First-principles data

Au₉Nb₂V in P3̄m1 | MACE-MPA-0 (machine-learned potential) | volume: 18.1 Å³ per atom